Calculated properties

According to PBEsol ΔSCF on r2SCAN+rVV10 geometries, a surface Zn atom (bonded to 4 O; 1.6 Å below the adsorbate-free surface's top heavy atom) beside intact adsorbed SiH(NMe2)3 on clean amorphous InGaZnO4 surface (adsorbed at an areal density of 0.86/nm²) (remark: its lab check passed, but had no case like this; one small patch, and a learned potential made the glass; at best metastable, as a reacted form is lower; a bond of the surface opens) has a core-level Zn 2p3/2 binding-energy shift (relative to the substrate's own line) of 0.15 eV.